First-principles data

orthorhombic TiHf4Ta3Si8 [No. 25] / PET-OMat-S (machine-learned potential) (remark: doubtful: the cell and its end members may not have kept one structure) / mixing enthalpy with respect to Pmm2 Ta3Ti5Si8 and Pmm2 Ta3Hf5Si8 0.456 meV per atom
Ta3HfTi4Si8 [Pmm2] / DFT-PBEsol (remark: doubtful: it includes the strain energy of another functional's geometry) / mixing enthalpy with respect to Pmm2 Ta3Ti5Si8 and Pmm2 Ta3Hf5Si8 9.300 meV per atom